Computed values

crystal; symmetry; functional; result
Sr3AsP; Pmmn; GGA-PBEsol; energy of formation -1.06 eV per atom
SiGeN2O; P1; HSE; computed band gap 5.20 eV